Calculated properties

Task: estimate the PET-OMAD-S (machine-learned potential) result for a neutral S-on-Pd antisite defect (site 1 of 2) in SrPd2S4 in No. 11 (28-atom supercell, elemental reference states).
Answer: ΔE_f 1.70 eV

Q: What does HISS give for NiTeO4 (110) in No. 74 (6.4-Å-thick slab) (remark: not the ground state)?
A: The calculated band gap is 1.98 eV.

Q: What does r²SCAN give for Mg3CdZn2Te6 in No. 8?
A: The formation enthalpy is -0.80 eV per atom.

Task: estimate the r²SCAN result for Ta substituting for Ga in Ga2Te5 in No. 87 (site fraction 1/8).
Answer: substitutional energy 1.92 eV

Task: estimate the PBEsol result for Ti5TaCo6 (010) in No. 65 (18.8-Å-thick slab).
Answer: near-Fermi-level density of states (DOS, window half-width ≈ 0.2 eV) 1.085 states/eV per atom, spin polarization around the Fermi energy 10.72 % and maximum local spin moment 0.797 μ_B

Q: What does PBEsol give for the (010) surface of Sr2Ag2Ge in C2/c (11.9 Å film)?
A: The γ_surf is 0.76 J/m².

Task: estimate the HSE06 result for the (010) surface of AgBi2O3F in P21/m (3.5 Å film).
Answer: γ_surf 0.21 J/m²

Task: estimate the optB88-vdW result for HfNi4Si2 in No. 136.
Answer: near-Fermi-level density of states (DOS, window half-width ≈ 0.4 eV) 0.742 states/eV per atom

Q: What does r²SCAN+SOC give for W substituting for Ti in L12 TiAl3 in Pm-3m (6.25% W)?
A: The near-Fermi-level density of states (DOS, window half-width ≈ 0.4 eV) is 0.516 states/eV per atom.

Q: What does GFN1-xTB (tight binding) give for a neutral vacancy on the W sublattice (site 2 of 2) in NbW3S6Se2 in No. 187 (supercell of 36 atoms)?
A: The near-Fermi-level density of states (DOS, window half-width ≈ 0.4 eV) is 0.408 states/eV per atom.

Task: estimate the HSE06 result for Ta5Au (100) in No. 65 (5.1-Å-thick slab) (remark: doubtful: it includes the strain energy of another functional's geometry).
Answer: γ_surf 2.77 J/m²

Task: estimate the PBE0+SOC result for Mg2CdZnTe4 in No. 25.
Answer: calculated largest E_g near the Fermi energy 2.804 eV and calculated energy separation between the highest filled and lowest empty states 2.804 eV